| crystal | space group | system | functional | sole stable charge state [e] |
|---|---|---|---|---|
| GaAlSb2 | P-4m2 | Bi on Sb's site, an ordered alloy | HSE06 | 0.00 |